Calculated properties

- monoclinic ZrO2 (P21/c), vanadium (V, which isn't a vacancy) on Zr's site, net spin 0 μB at charge +1 and 1 μB at charge 0: r2SCAN mass-weighted displacement ΔQ between the charge states (+1/0) 2.95 amu^½ Å, largest displacement of an atom between the charge states (+1/0) 0.31 Å
- β-gallium oxide, N–vacancy defect pair (N_O–V_O), at O sites with 4 Ga neighbors (average 2.01 Å) and 4 Ga neighbors (average 2.01 Å), spin moment 1 μB in the +2 charge state and 0 μB in the +1 charge state, with the +2 charge state in a metastable structure: HSE06 mass-weighted displacement ΔQ between the charge states (+2/+1) 3.16 amu^½ Å, largest displacement of an atom between the charge states (+2/+1) 0.29 Å
- cubic calcium fluoride (CaF₂) (Fm3̄m, cubic), Ca monovacancy, net magnetization 0 μB (q = 0), 1 μB (q = -1): HISS mass-weighted displacement ΔQ between the charge states (0/-1) 7.07 amu^½ Å, largest displacement of an atom between the charge states (0/-1) 1.14 Å
- 4H-silicon carbide, Be–Cl defect pair (Be_Si–Cl_C), at the hexagonal C site and the quasi-cubic Si site, total magnetic moment 0 μB (charge +1) and 1 μB (charge 0), metastable state of charge +1: HISS mass-weighted displacement ΔQ between the charge states (+1/0) 1.54 amu^½ Å, largest displacement of an atom between the charge states (+1/0) 0.27 Å
- gallium arsenide (GaAs), Si–vacancy defect pair (Si_As–V_Ga), net magnetization 1 μB (q = -1), 0 μB (q = -2): DD-r²SCAN (remark: one charge is never the lowest (negative U)) mass-weighted displacement ΔQ between the charge states (-1/-2) 2.19 amu^½ Å, largest displacement of an atom between the charge states (-1/-2) 0.09 Å
- diamond cubic Si (Fd-3m), In on Si's site next to Zn on Si's site, net spin 1 μB at charge 0 and 0 μB at charge -1: r2SCAN (remark: depends on the cell's size) mass-weighted displacement ΔQ between the charge states (0/-1) 0.44 amu^½ Å, largest displacement of an atom between the charge states (0/-1) 0.02 Å
- alpha-quartz germanium dioxide (P3₁21, trigonal), Ge monovacancy, M_tot = 0 μ_B at q = 0, M_tot = 1 μ_B at q = -1, metastable state at q = -1: DD-r²SCAN (remark: one charge is never the lowest (negative U)) mass-weighted displacement ΔQ between the charge states (0/-1) 6.71 amu^½ Å, largest displacement of an atom between the charge states (0/-1) 0.39 Å
- monoclinic HfO2 (P21/c), Al on Hf's site next to Al on Hf's site, net spin 1 μB at charge -1 and 0 μB at charge -2, in a metastable form at charge -2: HISS (remark: one charge is never the lowest (negative U)) mass-weighted displacement ΔQ between the charge states (-1/-2) 4.50 amu^½ Å, largest displacement of an atom between the charge states (-1/-2) 0.64 Å
- zinc-blende CdTe (F-43m), Ru on Cd's site, net spin 1 μB at charge +1 and 2 μB at charge 0, in a metastable form at charge 0: DD-r²SCAN (remark: a lower electronic state was found) mass-weighted displacement ΔQ between the charge states (+1/0) 8.28 amu^½ Å, largest displacement of an atom between the charge states (+1/0) 0.23 Å
- zinc-blende ZnS (F4̄3m, cubic), Zn monovacancy, net magnetization 0 μB (q = 0), 1 μB (q = -1): DD-r²SCAN (remark: one charge is never the lowest (negative U)) mass-weighted displacement ΔQ between the charge states (0/-1) 10.26 amu^½ Å, largest displacement of an atom between the charge states (0/-1) 0.97 Å
- sinoite (disilicon dinitride oxide), Cu-for-Si substitution, net magnetization 3 μB (q = 0), 2 μB (q = -1): HSE06 mass-weighted displacement ΔQ between the charge states (0/-1) 1.27 amu^½ Å, largest displacement of an atom between the charge states (0/-1) 0.13 Å
- wurtzite GaN (P63mc), P on N's site next to interstitial F, net spin 0 μB at charge +3 and 1 μB at charge +2, in a metastable form at charge +3: HISS (remark: it has rearranged away from the named sites; one charge is never the lowest (negative U)) mass-weighted displacement ΔQ between the charge states (+3/+2) 2.00 amu^½ Å, largest displacement of an atom between the charge states (+3/+2) 0.13 Å